According to scalar-relativistic r²SCAN, the isolated neutral Br–Rb diatomic system (energetically most favorable electronic state identified) has an energy of the next electron configuration found above the lowest (0.4 Å apart) of 0.92 eV, an energy of the next electron configuration found above the lowest (0.6 Å apart) of 0.83 eV, an energy of the next electron configuration found above the lowest (0.7 Å apart) of 0.76 eV, an energy of the next electron configuration found above the lowest (0.8 Å apart) of 0.69 eV, an energy of the next electron configuration found above the lowest (0.9 Å apart) of 0.60 eV and an energy of the next electron configuration found above the lowest (1 Å apart) of 0.21 eV. At the scalar-relativistic r²SCAN level, the isolated neutral I–Os diatomic system (energetically most favorable electronic state identified) shows an energy of the next electron configuration found above the lowest (0.4 Å apart) of 0.26 eV, an energy of the next electron configuration found above the lowest (0.5 Å apart) of 0.43 eV, an energy of the next electron configuration found above the lowest (0.6 Å apart) of 0.58 eV, an energy of the next electron configuration found above the lowest (0.7 Å apart) of 0.20 eV, an energy of the next electron configuration found above the lowest (1.2 Å apart) of 0.04 eV and an energy of the next electron configuration found above the lowest (1.3 Å apart) of 0.55 eV. At the scalar-relativistic r²SCAN level, the isolated neutral Cu–Sr diatomic system (energetically most favorable electronic state identified) shows an energy of the next electron configuration found above the lowest (0.9 Å apart) of 0.56 eV, an energy of the next electron configuration found above the lowest (1 Å apart) of 0.57 eV, an energy of the next electron configuration found above the lowest (1.1 Å apart) of 0.55 eV, an energy of the next electron configuration found above the lowest (1.2 Å apart) of 0.48 eV, an energy of the next electron configuration found above the lowest (1.3 Å apart) of 0.39 eV and an energy of the next electron configuration found above the lowest (1.4 Å apart) of 0.28 eV. At the scalar-relativistic r²SCAN level, the isolated neutral Mg–Hg diatomic system (energetically most favorable electronic state identified) shows an energy of the next electron configuration found above the lowest (0.7 Å apart) of 0.37 eV, an energy of the next electron configuration found above the lowest (0.8 Å apart) of 0.36 eV, an energy of the next electron configuration found above the lowest (0.9 Å apart) of 0.54 eV, an energy of the next electron configuration found above the lowest (1 Å apart) of 0.93 eV, an energy of the next electron configuration found above the lowest (1.1 Å apart) of 0.01 eV and an energy of the next electron configuration found above the lowest (1.2 Å apart) of 0.50 eV. According to scalar-relativistic r²SCAN, the isolated neutral Li–Ar diatomic system (energetically most favorable electronic state identified) has an energy of the next electron configuration found above the lowest (0.4 Å apart) of 0.56 eV, an energy of the next electron configuration found above the lowest (0.45 Å apart) of 0.52 eV and an energy of the next electron configuration found above the lowest (0.5 Å apart) of 0.59 eV. According to scalar-relativistic r²SCAN, the isolated neutral Ag–I diatomic system (energetically most favorable electronic state identified) has an energy of the next electron configuration found above the lowest (0.9 Å apart) of 0.35 eV. At the scalar-relativistic r²SCAN level, the isolated neutral Lu–Hf diatomic system (energetically most favorable electronic state identified) shows an energy of the next electron configuration found above the lowest (2 Å apart) of 0.22 eV, an energy of the next electron configuration found above the lowest (2.2 Å apart) of 0.14 eV and an energy of the next electron configuration found above the lowest (2.4 Å apart) of 0.10 eV. At the scalar-relativistic r²SCAN level, an isolated pair of neutral Ge and In atoms (lowest electronic state found) (remark: the basis may hold a barely bound electron too tightly) shows an energy of the next electron configuration found above the lowest (0.45 Å apart) of 0.13 eV. According to scalar-relativistic r²SCAN, the isolated neutral C–Xe diatomic system (energetically most favorable electronic state identified) has an energy of the next electron configuration found above the lowest (0.5 Å apart) of 0.85 eV, an energy of the next electron configuration found above the lowest (0.6 Å apart) of 0.27 eV, an energy of the next electron configuration found above the lowest (0.8 Å apart) of 0.27 eV, an energy of the next electron configuration found above the lowest (0.9 Å apart) of 0.35 eV and an energy of the next electron configuration found above the lowest (1 Å apart) of 0.79 eV. At the scalar-relativistic r²SCAN level, an isolated pair of neutral Si and Ba atoms (lowest electronic state found) shows an energy of the next electron configuration found above the lowest (1.1 Å apart) of 0.15 eV, an energy of the next electron configuration found above the lowest (2.2 Å apart) of 0.27 eV and an energy of the next electron configuration found above the lowest (2.4 Å apart) of 0.33 eV. At the scalar-relativistic r²SCAN level, the isolated neutral Cl–Tc diatomic system (energetically most favorable electronic state identified) shows an energy of the next electron configuration found above the lowest (0.7 Å apart) of 0.51 eV, an energy of the next electron configuration found above the lowest (0.8 Å apart) of 0.23 eV, an energy of the next electron configuration found above the lowest (1.1 Å apart) of 0.01 eV, an energy of the next electron configuration found above the lowest (1.2 Å apart) of 0.10 eV, an energy of the next electron configuration found above the lowest (1.3 Å apart) of 0.01 eV and an energy of the next electron configuration found above the lowest (1.4 Å apart) of 0.01 eV. At the scalar-relativistic r²SCAN level, the isolated neutral Cl–Nb diatomic system (energetically most favorable electronic state identified) shows an energy of the next electron configuration found above the lowest (0.35 Å apart) of 0.09 eV, an energy of the next electron configuration found above the lowest (0.4 Å apart) of 0.35 eV, an energy of the next electron configuration found above the lowest (0.45 Å apart) of 0.45 eV, an energy of the next electron configuration found above the lowest (0.5 Å apart) of 0.32 eV, an energy of the next electron configuration found above the lowest (0.6 Å apart) of 0.37 eV and an energy of the next electron configuration found above the lowest (0.7 Å apart) of 0.90 eV. According to scalar-relativistic r²SCAN, an isolated pair of neutral Na and Tl atoms (lowest electronic state found) has an energy of the next electron configuration found above the lowest (0.25 Å apart) of 0.34 eV, an energy of the next electron configuration found above the lowest (0.3 Å apart) of 0.32 eV, an energy of the next electron configuration found above the lowest (0.35 Å apart) of 0.20 eV, an energy of the next electron configuration found above the lowest (0.4 Å apart) of 0.70 eV, an energy of the next electron configuration found above the lowest (0.45 Å apart) of 0.01 eV and an energy of the next electron configuration found above the lowest (0.8 Å apart) of 0.49 eV. According to scalar-relativistic r²SCAN, the isolated neutral Zr–Te diatomic system (energetically most favorable electronic state identified) has an energy of the next electron configuration found above the lowest (0.4 Å apart) of 0.61 eV, an energy of the next electron configuration found above the lowest (0.45 Å apart) of 0.41 eV, an energy of the next electron configuration found above the lowest (0.5 Å apart) of 0.21 eV, an energy of the next electron configuration found above the lowest (1.1 Å apart) of 0.62 eV, an energy of the next electron configuration found above the lowest (1.2 Å apart) of 0.08 eV and an energy of the next electron configuration found above the lowest (1.3 Å apart) of 0.22 eV. At the scalar-relativistic r²SCAN level, the isolated neutral Ar–La diatomic system (energetically most favorable electronic state identified) shows an energy of the next electron configuration found above the lowest (0.9 Å apart) of 0.09 eV, an energy of the next electron configuration found above the lowest (1 Å apart) of 0.46 eV, an energy of the next electron configuration found above the lowest (1.1 Å apart) of 0.78 eV, an energy of the next electron configuration found above the lowest (1.2 Å apart) of 0.06 eV, an energy of the next electron configuration found above the lowest (1.3 Å apart) of 0.04 eV and an energy of the next electron configuration found above the lowest (1.4 Å apart) of 0.26 eV. At the scalar-relativistic r²SCAN level, an isolated pair of neutral Ag and Sb atoms (lowest electronic state found) shows an energy of the next electron configuration found above the lowest (1.5 Å apart) of 0.88 eV. At the scalar-relativistic r²SCAN level, an isolated pair of neutral H and Zn atoms (lowest electronic state found) shows an energy of the next electron configuration found above the lowest (0.25 Å apart) of 0.40 eV, an energy of the next electron configuration found above the lowest (0.3 Å apart) of 0.44 eV, an energy of the next electron configuration found above the lowest (0.35 Å apart) of 0.48 eV, an energy of the next electron configuration found above the lowest (0.4 Å apart) of 0.53 eV, an energy of the next electron configuration found above the lowest (0.45 Å apart) of 0.60 eV and an energy of the next electron configuration found above the lowest (0.5 Å apart) of 0.70 eV. At the scalar-relativistic r²SCAN level, an isolated pair of neutral Li and Hf atoms (lowest electronic state found) shows an energy of the next electron configuration found above the lowest (2 Å apart) of 0.11 eV, an energy of the next electron configuration found above the lowest (2.2 Å apart) of 0.13 eV and an energy of the next electron configuration found above the lowest (2.4 Å apart) of 0.12 eV. According to scalar-relativistic r²SCAN, the isolated neutral Cd–La diatomic system (energetically most favorable electronic state identified) has an energy of the next electron configuration found above the lowest (1.5 Å apart) of 0.02 eV, an energy of the next electron configuration found above the lowest (1.6 Å apart) of 0.14 eV, an energy of the next electron configuration found above the lowest (1.8 Å apart) of 0.03 eV, an energy of the next electron configuration found above the lowest (2 Å apart) of 0.11 eV, an energy of the next electron configuration found above the lowest (2.2 Å apart) of 0.21 eV and an energy of the next electron configuration found above the lowest (2.4 Å apart) of 0.29 eV. According to scalar-relativistic r²SCAN, the isolated neutral Ti–Zn diatomic system (energetically most favorable electronic state identified) has an energy of the next electron configuration found above the lowest (2.2 Å apart) of 0.29 eV and an energy of the next electron configuration found above the lowest (2.4 Å apart) of 0.18 eV. According to scalar-relativistic r²SCAN, the isolated neutral Ne–In diatomic system (energetically most favorable electronic state identified) has an energy of the next electron configuration found above the lowest (0.7 Å apart) of 0.53 eV, an energy of the next electron configuration found above the lowest (0.8 Å apart) of 0.26 eV, an energy of the next electron configuration found above the lowest (0.9 Å apart) of 0.87 eV, an energy of the next electron configuration found above the lowest (1 Å apart) of 0.43 eV, an energy of the next electron configuration found above the lowest (2.2 Å apart) of 0.93 eV and an energy of the next electron configuration found above the lowest (2.4 Å apart) of 0.69 eV. According to scalar-relativistic r²SCAN, an isolated pair of neutral Li and Ti atoms (lowest electronic state found) has an energy of the next electron configuration found above the lowest (1.4 Å apart) of 0.28 eV, an energy of the next electron configuration found above the lowest (1.5 Å apart) of 0.14 eV, an energy of the next electron configuration found above the lowest (1.6 Å apart) of 0.07 eV, an energy of the next electron configuration found above the lowest (1.8 Å apart) of 0.15 eV, an energy of the next electron configuration found above the lowest (2 Å apart) of 0.29 eV and an energy of the next electron configuration found above the lowest (2.2 Å apart) of 0.15 eV. At the scalar-relativistic r²SCAN level, the isolated neutral Se–Ru diatomic system (energetically most favorable electronic state identified) shows an energy of the next electron configuration found above the lowest (1 Å apart) of 0.73 eV, an energy of the next electron configuration found above the lowest (1.1 Å apart) of 0.03 eV, an energy of the next electron configuration found above the lowest (1.2 Å apart) of 0.08 eV, an energy of the next electron configuration found above the lowest (1.3 Å apart) of 0.34 eV, an energy of the next electron configuration found above the lowest (1.4 Å apart) of 0.49 eV and an energy of the next electron configuration found above the lowest (1.5 Å apart) of 0.42 eV. At the scalar-relativistic r²SCAN level, the isolated neutral He–Ar diatomic system (energetically most favorable electronic state identified) shows an energy of the next electron configuration found above the lowest (0.8 Å apart) of 0.34 eV and an energy of the next electron configuration found above the lowest (0.9 Å apart) of 0.65 eV. At the scalar-relativistic r²SCAN level, the isolated neutral Rh–Ir diatomic system (energetically most favorable electronic state identified) shows an energy of the next electron configuration found above the lowest (0.9 Å apart) of 0.39 eV, an energy of the next electron configuration found above the lowest (1 Å apart) of 0.04 eV, an energy of the next electron configuration found above the lowest (1.1 Å apart) of 0.34 eV, an energy of the next electron configuration found above the lowest (1.2 Å apart) of 0.14 eV, an energy of the next electron configuration found above the lowest (1.3 Å apart) of 0.19 eV and an energy of the next electron configuration found above the lowest (1.4 Å apart) of 0.05 eV. At the scalar-relativistic r²SCAN level, the isolated neutral V–Co diatomic system (energetically most favorable electronic state identified) shows an energy of the next electron configuration found above the lowest (0.2 Å apart) of 0.10 eV, an energy of the next electron configuration found above the lowest (0.25 Å apart) of 0.64 eV, an energy of the next electron configuration found above the lowest (0.3 Å apart) of 0.81 eV, an energy of the next electron configuration found above the lowest (0.45 Å apart) of 0.26 eV, an energy of the next electron configuration found above the lowest (0.7 Å apart) of 0.88 eV and an energy of the next electron configuration found above the lowest (0.8 Å apart) of 0.26 eV. According to scalar-relativistic r²SCAN, the isolated neutral Cr–Se diatomic system (energetically most favorable electronic state identified) has an energy of the next electron configuration found above the lowest (0.25 Å apart) of 0.94 eV, an energy of the next electron configuration found above the lowest (0.35 Å apart) of 0.69 eV, an energy of the next electron configuration found above the lowest (0.7 Å apart) of 0.14 eV, an energy of the next electron configuration found above the lowest (0.8 Å apart) of 0.07 eV, an energy of the next electron configuration found above the lowest (0.9 Å apart) of 0.17 eV and an energy of the next electron configuration found above the lowest (1 Å apart) of 0.14 eV. According to scalar-relativistic r²SCAN, the isolated neutral Cs–Os diatomic system (energetically most favorable electronic state identified) has an energy of the next electron configuration found above the lowest (1.2 Å apart) of 0.77 eV, an energy of the next electron configuration found above the lowest (1.4 Å apart) of 0.81 eV, an energy of the next electron configuration found above the lowest (1.5 Å apart) of 0.17 eV, an energy of the next electron configuration found above the lowest (1.6 Å apart) of 0.32 eV, an energy of the next electron configuration found above the lowest (2 Å apart) of 0.78 eV and an energy of the next electron configuration found above the lowest (2.2 Å apart) of 0.06 eV. According to scalar-relativistic r²SCAN, the isolated neutral Kr–Ru diatomic system (energetically most favorable electronic state identified) has an energy of the next electron configuration found above the lowest (1.5 Å apart) of 0.31 eV, an energy of the next electron configuration found above the lowest (1.6 Å apart) of 0.04 eV, an energy of the next electron configuration found above the lowest (1.8 Å apart) of 0.08 eV, an energy of the next electron configuration found above the lowest (2 Å apart) of 0.09 eV, an energy of the next electron configuration found above the lowest (2.2 Å apart) of 0.06 eV and an energy of the next electron configuration found above the lowest (2.4 Å apart) of 0.12 eV. At the scalar-relativistic r²SCAN level, the isolated neutral F–Ti diatomic system (energetically most favorable electronic state identified) shows an energy of the next electron configuration found above the lowest (1.1 Å apart) of 0.01 eV, an energy of the next electron configuration found above the lowest (1.2 Å apart) of 0.07 eV, an energy of the next electron configuration found above the lowest (1.3 Å apart) of 0.01 eV, an energy of the next electron configuration found above the lowest (1.4 Å apart) of 0.10 eV and an energy of the next electron configuration found above the lowest (1.5 Å apart) of 0.22 eV. According to scalar-relativistic r²SCAN, the isolated neutral Nb–Xe diatomic system (energetically most favorable electronic state identified) has an energy of the next electron configuration found above the lowest (1.3 Å apart) of 0.02 eV, an energy of the next electron configuration found above the lowest (1.4 Å apart) of 0.12 eV, an energy of the next electron configuration found above the lowest (1.5 Å apart) of 0.04 eV, an energy of the next electron configuration found above the lowest (1.6 Å apart) of 0.15 eV, an energy of the next electron configuration found above the lowest (1.8 Å apart) of 0.51 eV and an energy of the next electron configuration found above the lowest (2 Å apart) of 0.63 eV. At the scalar-relativistic r²SCAN level, the isolated neutral Li–Mn diatomic system (energetically most favorable electronic state identified) shows an energy of the next electron configuration found above the lowest (2 Å apart) of 0.42 eV, an energy of the next electron configuration found above the lowest (2.2 Å apart) of 0.31 eV and an energy of the next electron configuration found above the lowest (2.4 Å apart) of 0.10 eV.